DFT results

formula & space group & case & theory & remark & result \\
\hline
TiNi$_2$Te$_3$ & P2$_1$/m & point defect Nb$_{Ti}$, 1 in every 4 substituted & r²SCAN+rVV10+SOC & doubtful: it includes the strain energy of another functional's geometry & substitution energy E$_{sub}$ 0.6 eV \\
KMnCl3 & P21/m & neutral Mn interstitial, 30-atom cell & PBEsol & not the ground state & total spin magnetic moment of the cell 33 μ_B; maximum spin magnetic moment on a single atom 4.289 μ_B \\